crystal  space group  case  theory  remark  result
orthorhombic ordered K0.5Na0.5Ta0.5Nb0.5O3  Pmmm, No. 47  -  DFT-PBEsol  -  V/N 12.4 A^3/atom
hexagonal BaLiSb  P63/mmc, No. 194  -  DFT-PBEsol  -  calculated largest Eg near the Fermi energy 0.570 eV; calculated occupied-unoccupied gap 0.570 eV
tetragonal GaSeZr  P4/nmm, No. 129  (100)-oriented surface, thickness t = 3.7 Å  DFT-PBEsol  -  γ_surf 0.93 J m-2
cubic RhRuSnY  F-43m, No. 216  -  DFT-PBEsol  without LO-TO splitting  top zone-centre optical mode 206 cm^-1
rhombohedral Ta5W2  R-3m, No. 166  (0001)-oriented surface, thickness t = 6.5 Å  HISS  doubtful: it includes the strain energy of another functional's geometry  γ_surf 3.91 J m-2
CaMg2Pt  Pnma  -  OFR2  -  near-Fermi-level density of states (DOS, window half-width ≈ 0.4 eV) 0.479 states/eV per atom
orthorhombic ordered HgS0.75Se0.25  Pmn21, No. 31  -  PET-OMat-S (machine-learned potential)  -  ΔEf -0.14 eV per atom
tetragonal FeSn4  P4/mcc, No. 124  (101)-oriented surface, thickness t = 8.5 Å  hybrid DFT (HSE06)  -  calculated energy band gap 0.00 eV